Calculated properties

surface reaction Mo(CH2CHCHCH2)(CH2CHCCH2)_ads → Mo(CH2CHCHCH2)_ads + CH2CHCCH2_ads on Mo(110) with an O precoverage of 8.0 × 10¹⁴ atoms/cm², 1.12 nm² of surface per periodic cell; harmonic transition-state theory on RPBE//rev-vdW-DF2 (remark: the layer rearranges into a higher form than its reference, and a lower one may exist; DFT didn't follow the whole path); lg(k_fwd/s⁻¹) at 200 °C: 1.8; lg(k_fwd/s⁻¹) at 300 °C: 3.8; lg(k_fwd/s⁻¹) at 400 °C: 5.2; common logarithm of the rate constant of the back reaction in s⁻¹ per site, at 300 °C and unit coverages: 1.0
amorphous Ga-Zn oxide (Ga:Zn = 5:1), Ga atom (bonded to 4 O at 1.81 to 1.85 Å) (the 3rd highest in coupling of 3 such), defect-free, quenched sample 6; HSE06 on r²SCAN geometries (remark: such values missed their lab check; a learned potential made the glass); NQCC C_Q for Ga-71: -14.5 MHz
AlN(0001) surface precovered with 3/4 ML NH2 and 1/4 ML NH3 atop Al, with 1.0 HCl per nm² then adsorbed, removal of one surface atom as NH3(g), simulation cell with a 1.00 nm² cross-section parallel to the surface; HSE06//r²SCAN+rVV10 (remark: not checked against measurements; a rebuilt layer, which a real surface needn't reach; an upper bound; the polar slab has an unscreened field); ΔE_rem (minimum over sites found, any ligands supplied by the surface): 1.59 eV
Ta2AlC (P63/mmc), interstitial B diffusion, B on the C site with that atom kicked out in the ground state, along the fastest diffusion direction, in the (001) plane; RPBE + harmonic transition-state theory on rescaled r²SCAN geometries and vibrations (remark: not checked against measurements; the lowest interstitial has a host atom off its site, which may take a high barrier to reach; in the undisturbed crystal it would dissolve less, bind to vacancies more strongly and perhaps move faster; most of the impurity would be trapped at vacancies, so a measured diffusivity would be lower; reaching this path from the most stable site may cost more); log₁₀ D (D in m²/s) at 100 °C: -23.9; log₁₀ D (D in m²/s) at 400 °C: -16.2; log₁₀ D (D in m²/s) at 800 °C: -12.7; activation energy for diffusion from the Arrhenius slope at 400 °C: 1.28 eV; log10 of the diffusion pre-exponential factor D_0 (m²/s) at 400 °C: -6.7
amorphous In-Ga-Zn-O (In:Ga:Zn = 1:3:6), O atom (bonded to 1 In, 1 Ga and 2 Zn; 2.83 Å from the defect) at interstitial H (charge -1; as H on metal; nearest metals Zn at 1.6 Å, Zn at 1.9 Å, Zn at 2.7 Å, Ga at 2.9 Å and Zn at 3.3 Å); r2SCAN (remark: such values missed their lab check; a learned potential made the glass; usually not the lowest form at this charge; includes a lasting rearrangement of the glass); nuclear quadrupole coupling constant C_Q of ¹⁷O: 2.53 MHz; asymmetry parameter of the nuclear quadrupole interaction: 0.37
GaAs(110) passivated with one OH group on every outermost Ga and one H atom on every outermost As, band of the Ga-O stretch of OH bonded to Ga (5 modes per cell) at the reacting site before the step O-H* + MoO2Cl2 → O-MoO2Cl* + HCl, cell covering 1.4 square nanometres; rev-vdW-DF2; harmonic vibrational frequency (intensity-weighted average): 597 cm^-1
H/Ge(001)-(2×1), H-covered everywhere but the reaction site, reaction GeH3C4H9(g) → GeH2C4H9* + H* (dissociative adsorption) at the two atoms of one dimer (bare Ge and bare Ge), cell cross-section 2.56 nm² parallel to the surface; RPBE//r²SCAN+rVV10 (remark: not checked against measurements); reactant adsorption energy (negative if bound): 0.07 eV; E_rxn (product vs. separated reactants): -0.92 eV
a single Fe adatom at a close-packed step of fcc Co(100); transition-state theory on RPBE (remark: the same calculation in r2SCAN+rVV10 missed its lab check on barriers); single-path rate of terrace migration by hopping at 25 °C: 280 s⁻¹; single-path rate of terrace migration by hopping at 100 °C: 29000 s⁻¹; single-path rate of terrace migration by hopping at 250 °C: 5.8e+06 s⁻¹; single-path rate of terrace migration by hopping at 400 °C: 1.1e+08 s⁻¹
amorphous In-Ga-O with In:Ga = 1:2, Ga atom (bonded to 4 O; 2.52 Å from the defect) at an O vacancy holding two H (charge +2; as one H on metal and a hydroxyl; the missing O was bonded to 2 Ga; nearest metals Ga at 1.8 Å, Ga at 2.0 Å, Ga at 2.7 Å, In at 3.3 Å and In at 3.5 Å); LAK on r²SCAN geometries (remark: such values missed their lab check; a learned potential made the glass); NQCC C_Q for Ga-71: -19.9 MHz
V_O + 2H defect complex in low-density amorphous InGaZnO4 (4.75 g cm⁻³), site-averaged value; DD-PBE0 (remark: a learned potential made the glass; not checked against measurements); E_a,min of a single metal-to-metal H hop, q = 0: 0.82 eV
reaction Sc(MeCp)3* + H* → Sc(MeCp)2* + MeCpH* on Al/Sc-terminated Al3Sc(111) precovered with 6.9 H per nm², 2.03 nm² cell, MeCpH: 1-methylcyclopentadiene; harmonic transition-state theory on r²SCAN+rVV10//rev-vdW-DF2 (remark: the same calculation in rev-vdW-DF2 missed its lab check on clean surfaces' barriers; the surface itself rearranges; the layer rearranges into a higher form than its reference, and a lower one may exist; the search may have missed a lower arrangement of the layer; the path may rise further; the barrier may be too low, as DFT didn't follow the whole path; only an estimate, as no saddle converged; may be too fast, as any rise to the separated fragments isn't counted); log10 of the forward rate constant in site⁻¹ s⁻¹ at 200 °C and unit coverages: -2.4; log10 of the forward rate constant in site⁻¹ s⁻¹ at 300 °C and unit coverages: 0.5; log10 of the forward rate constant in site⁻¹ s⁻¹ at 400 °C and unit coverages: 2.5
rhombohedral BaTiO3 (R3m), interstitial Ru, with the pure elements as reservoirs; HSE06 (remark: not converged with the cell's size; a lower state may be missing; an unsure finite-size correction; a hybrid suits this metal reservoir poorly; not checked against measurements); formation energy at the VBM for charge state +6: -3.56 eV